Q: What does r²SCAN give for Ir5La8Pd (space group I-4, tetragonal)?
A: The elastic modulus c16 is -0.2 GPa.

Task: estimate the r2SCAN+U result for Sr16V8O31 (space group P1).
Answer: elastic modulus c44 81.0 GPa, elastic modulus c55 68.9 GPa, elastic modulus c66 70.5 GPa, elastic modulus c14 -1.4 GPa, elastic modulus c15 3.6 GPa and elastic modulus c16 3.2 GPa

Task: estimate the r²SCAN result for Sc5NbRu6 (space group Immm) (remark: metallic, and in good metals electrons carry most of the heat).
Answer: B/G 2.25, longitudinal sound velocity 5.81 km/s, transverse sound velocity 3.07 km/s, mean acoustic wave velocity 3.43 km/s, Debye temp. 404 K and κ_min 1.0 W/m·K

Task: estimate the HSE06 result for K3O12S3Yb (space group Cc, monoclinic).
Answer: calculated energy band gap 4.37 eV

Q: What does r²SCAN give for Al4Sr3Zn2 (space group P-6m2, hexagonal)?
A: The volume-normalised absorption cross-section of a small spherical particle in water over 400–700 nm is 27 μm²/μm³ and the volume-normalised absorption cross-section of a small spherical particle in water over 700–1350 nm is 6.5 μm²/μm³.

Task: estimate the r2SCAN+U result for Cu2FeGaO4 (space group P-3m1).
Answer: bulk modulus 167 GPa

Task: estimate the r2SCAN+rVV10 result for Tl4As (space group P4/nbm).
Answer: d_NN(Tl–As) 3.05 Å

Q: What does r2SCAN+U+rVV10 give for Br6Cs2MnPd (space group Fm-3m, cubic)?
A: The net magnetic moment μ is 0.30 μB per atom.